With r2SCAN+rVV10, we obtain for Cs4TlBr5 (space group I4, tetragonal) an average net Bader charge per Cs atom of 0.83 e, an average net Bader charge per Tl atom of 0.67 e and an average net Bader charge per Br atom of -0.80 e.
With r2SCAN+U, we obtain for Ag2MnO2(PO4) (space group C2/m) an average net Bader charge per Ag atom of 0.87 e, an average net Bader charge per Mn atom of 2.03 e, an average net Bader charge per P atom of 3.88 e and an average net Bader charge per O atom of -1.27 e.